Calculated properties

Task: estimate the r²SCAN result for a defect pair of hafnium on the gallium site and a native oxygen interstitial in β-Ga2O3 [C2/m].
Answer: metastable (1+/0) charge transition level above the VBM 1.57 eV and metastable (0/1-) charge transition level above the VBM 1.50 eV

Task: estimate the r²SCAN result for Sr3Fe2RuO9 [P-3m1].
Answer: cell volume per atom 12 Å3/atom

Task: estimate the r²SCAN result for a dilute Ir solute in anti-CdI2-type Ti2O [P-3m1] (remark: it replaces Ti; with a chemical potential of -0.33 eV for the replaced atom).
Answer: solution enthalpy referenced to the pure solute element 0.52 eV

Q: What does HSE06 give for the (100) Na3CoO3 surface [P-1] (top layer Na, then Na and 2 O, from the bulk band edges)?
A: The ionization potential (IP) is 3.8 eV.

Q: What does r²SCAN give for the (111) ScNi2Ga surface [Fm-3m] (top layer a half-occupied layer of Sc, then Ni)?
A: The isotropic surface stress f (tensile positive) is 4.7 N/m.

Q: What does r²SCAN give for the (100) L21 Pd2ZrIn surface (top layer a half-occupied layer of Pd, then ZrIn)?
A: The workfunction is 4.1 eV.

Task: estimate the r2SCAN+U result for the (1-10) surface of BaMoF6 [P-1] (ending in F over F and F, from the bulk band edges).
Answer: electron affinity (EA) 5.1 eV

Q: What does r2SCAN+rVV10 with HSE06 band edges give for silver on the barium site in BaAgAs [P63/mmc] (in the growth that favours it most)?
A: The defect formation energy with E_F halfway between the VBM and CBM is 0.79 eV.

Q: What does HSE06 give for a defect pair of magnesium on the gallium site and scandium on the gallium site in wurtzite GaN?
A: The total magnetisation (charge state 0) is 1 μB and the total magnetisation (charge state -1) is 0 μB.

Q: What does r2SCAN with HSE06 band edges give for interstitial H in ε-Bi2O3 [Pccn] (in the growth that favours it most)?
A: The defect formation energy of the +1 charge state for E_F at the valence band edge is -1.42 eV and the defect formation energy of the -1 charge state for E_F at the valence band edge is 4.05 eV.

Q: What does r2SCAN+rVV10 give for the (0001) WSe2 surface [P-6m2] (top layer Se, then W, Se, Se, W, Se and Se)?
A: The surface energy γ is 0.1 J/m².

Task: estimate the r²SCAN result for the (110) In3(PO4)2 surface [I-43d] (top layer a half-occupied layer of O, then O (out of PO3), a half-occupied layer of In2P2O4, PO2 (out of PO3), a half-occupied layer of O and In4O2).
Answer: surface energy γ 0.8 J/m²

Task: estimate the r2SCAN with HSE06 band edges result for lithium in an interstitial position in SiC [P3m1] (in the growth that favours it most).
Answer: defect formation energy with E_F halfway between the VBM and CBM 1.23 eV

Q: What does r²SCAN give for the (0001) delafossite EuCuO2 surface (top layer a half-occupied layer of Cu, then O)?
A: The surface energy γ is 1.3 J/m².

Q: What does r2SCAN+rVV10 give for the (11-1) Ag2Ga2Te3S surface [C2] (top layer S, then Ga, from the bulk band edges)?
A: The electron affinity (EA) is 4.5 eV.

Task: estimate the HSE06 result for the (0001) BaCo2(PO4)2 surface [R-3] (top layer a half-occupied layer of Ba, then O, from the bulk band edges).
Answer: electron affinity (EA) 0.8 eV

Q: What does RPA+ on HSE06's orbitals give for sodium diffusing interstitially in zinc blende GaSb (1+ charge state)?
A: The E_m (3D) is 0.93 eV.

Task: estimate the r²SCAN result for the (101) Ru5Al4Ge surface [P4/mmm] (top layer a half-occupied layer of RuGe, then RuAl).
Answer: perpendicular relaxation of the outermost germanium atoms away from the slab's central plane -0.18 angstrom and perpendicular relaxation of the outermost ruthenium atoms away from the slab's central plane -0.20 angstrom

Task: estimate the r²SCAN result for the (001) surface of Sc4In3Al [P4/mmm] (ending in Sc over Al).
Answer: workfunction 3.7 eV

Task: estimate the HSE06 result for O migration by the vacancy mechanism in HfO2 (monoclinic, charge +2) (remark: not checked against measurements).
Answer: migration energy for a single jump over the second-shortest distance (2.57 Å) 0.34 eV

Task: estimate the r2SCAN+rVV10 result for the (100) face of molybdite (MoO3) (top layer O, then Mo).
Answer: theoretical E_g(surface) 2.32 eV

Task: estimate the r2SCAN+rVV10 result for the (101) Ba2Bi surface [I4/mmm] (top layer Ba, then Ba and Bi and, on the other side, top layer Ba, then Bi).
Answer: averaged surface energy E_surf 0.52 J/m² and azimuthally averaged mean surface stress (tensile > 0) 0.6 N/m

Task: estimate the r²SCAN result for the (021) K3Zr(SO4)F5·H2O surface [P21/c] (top layer K, then H, from the bulk band edges).
Answer: ionization potential (IP) 6.9 eV

Q: What does r2SCAN+rVV10 with HSE06 band edges give for a zinc monovacancy in ZnIn2TeSe3 [P1] (in the growth that favours it most)?
A: The defect formation energy with E_F halfway between the VBM and CBM is 1.33 eV.

Task: estimate the r2SCAN+U result for the (11-20) Na6MnO4 surface [P63mc] (top layer Na (out of NaO), then O (out of NaO) and Na, from the bulk band edges).
Answer: electron affinity (EA) 0.8 eV

Q: What does r2SCAN with HSE06 band edges give for lanthanum on the strontium site in Sr6TiO8 [Fm-3m] (in the growth that favours it most) (remark: further charges may be stable; Its formation energy is below zero at every Fermi level, so either the crystal takes up this defect in bulk, or a competing phase that would limit it isn't listed)?
A: The defect formation energy with E_F halfway between the VBM and CBM is -1.47 eV.

Q: What does r²SCAN give for the (001) double perovskite Ca2AlTaO6 surface (top layer 2 O, then AlTa, from the bulk band edges)?
A: The electron affinity (EA) is 1.9 eV.

Task: estimate the r2SCAN with HSE06 band edges result for calcium on the tin site in CaSnO3 [R-3] (remark: further charges may be stable).
Answer: (1-/2-) charge transition level above the VBM 2.12 eV and (1-/2-) charge transition level below the CBM 2.68 eV

Q: What does r²SCAN give for the (110) Hf4ZrC4 surface [I4/m] (top layer a half-occupied layer of Zr, then HfC)?
A: The isotropic surface stress f (tensile positive) is 1.3 N/m.

Q: What does r2SCAN+rVV10 with HSE06 band edges give for interstitial H in AgInTeSe [Cc] (in the growth that favours it most) (remark: further charges may be stable)?
A: The defect formation energy of the +1 charge state for E_F at the valence band edge is 0.98 eV and the defect formation energy of the -1 charge state for E_F at the valence band edge is 2.78 eV.

Task: estimate the r2SCAN with HSE06 band edges result for Zr on Y's site in Rb2TbYO4 [P-3m1] (in the growth that favours it most) (remark: further charges may be stable).
Answer: defect formation energy with E_F halfway between the VBM and CBM -0.57 eV

Task: estimate the r2SCAN+U result for the (110) cubic LaCrO3 surface (top layer a half-occupied layer of O, then LaCrO, from the bulk band edges).
Answer: electron affinity (EA) 2.8 eV